First-principles data

Within r²SCAN, Mg2Y3Sc (space group P4/mmm) (+3% uniaxial strain along [100], other dimensions held) is found to have a N(E) within ~0.2 eV of EF of 1.415 states/eV per atom, an energy difference ΔE with respect to the unstrained lattice of 5.135 meV per atom and a σ (uniaxial, tension positive) of 1.841 GPa.